Crystal  Space group  System  Functional  Remark  Result
PdCo7Si2Ge2  Pm  neutral Co vacancy (site 7 of 7), 24-atom cell  r2SCAN  -  near-Fermi-level density of states (DOS, window half-width ≈ 0.4 eV) 0.548 states/eV per atom; spin polarization near the Fermi level -32.88 %; net magnetic moment of the simulation cell (spin only) 10.76 Bohr magnetons; largest atomic spin magnetic moment 1.779 Bohr magnetons
VNbCSn  No. 164  chromium-on-vanadium substitution (Cr_V), 1 in 8  PBEsol  -  near-Fermi-level density of states (DOS, window half-width ≈ 0.4 eV) 0.654 states/eV per atom; spin polarization near the Fermi level 3.01 %; net magnetic moment of the simulation cell (spin only) 0.907 Bohr magnetons; largest atomic spin magnetic moment 0.632 Bohr magnetons
Pt4Co3W2  No. 12  -  LDA  -  near-Fermi-level density of states (DOS, window half-width ≈ 0.4 eV) 0.964 states/eV per atom; spin polarization near the Fermi level -30.78 %; largest atomic spin magnetic moment 0.911 Bohr magnetons
In5NAs2Sb2  No. 8  -  r2SCAN  -  near-Fermi-level density of states (DOS, window half-width ≈ 0.4 eV) 0.104 states/eV per atom
θ-tantalum mononitride  No. 187  barium-on-tantalum substitution (Ba_Ta), 1 in 18  AM05  -  near-Fermi-level density of states (DOS, window half-width ≈ 0.4 eV) 0.199 states/eV per atom
Ta2V3W  R-3m  -  r²SCAN+D3(BJ)-ATM  -  near-Fermi-level density of states (DOS, window half-width ≈ 0.4 eV) 0.683 states/eV per atom
Ag2PtSr5  No. 15  -  r²SCAN+SOC  -  near-Fermi-level density of states (DOS, window half-width ≈ 0.4 eV) 0.573 states/eV per atom
GaZnMg6  No. 38  neutral missing zinc atom (v_Zn), 32-atom cell  r2SCAN  -  near-Fermi-level density of states (DOS, window half-width ≈ 0.4 eV) 0.346 states/eV per atom
Sn4NbS6Se4  No. 156  -  rVV10  -  near-Fermi-level density of states (DOS, window half-width ≈ 0.4 eV) 0.231 states/eV per atom
SnGaCu2La  No. 129  neutral antisite copper on the lanthanum sublattice (Cu_La), 30-atom cell  HSE06  -  near-Fermi-level density of states (DOS, window half-width ≈ 0.4 eV) 0.350 states/eV per atom
Al2Pt8Si  No. 2  silver-on-platinum substitution (Ag_Pt) (10-fold site), 1 in 24  PBEsol  -  near-Fermi-level density of states (DOS, window half-width ≈ 0.4 eV) 0.414 states/eV per atom
PdIrMg4Ge2  No. 187  tin-on-germanium substitution (Sn_Ge) (next to 3 Ir), 12.5% Sn  r2SCAN  -  near-Fermi-level density of states (DOS, window half-width ≈ 0.4 eV) 0.186 states/eV per atom
Ti2Hf4CN5  No. 156  neutral missing hafnium atom (v_Hf) (site 4 of 4), 48-atom cell  SOGGA  -  near-Fermi-level density of states (DOS, window half-width ≈ 0.4 eV) 0.287 states/eV per atom
Ti5Ge3N  P63/mcm  C substituting for N, 1 in 4  HSE06  doubtful: the average over energy may be far from the value at the Fermi level itself, and can even change the other way  near-Fermi-level density of states (DOS, window half-width ≈ 0.4 eV) 0.412 states/eV per atom
AlFe4W  No. 216  neutral antisite aluminum on the iron sublattice (Al_Fe), 24-atom cell  r2SCAN  -  near-Fermi-level density of states (DOS, window half-width ≈ 0.4 eV) 0.602 states/eV per atom; spin polarization near the Fermi level 15.77 %; net magnetic moment of the simulation cell (spin only) 29.2 Bohr magnetons; largest atomic spin magnetic moment 2.348 Bohr magnetons
Ni3PdCaB  No. 191  -  rev-vdW-DF2  -  near-Fermi-level density of states (DOS, window half-width ≈ 0.4 eV) 0.566 states/eV per atom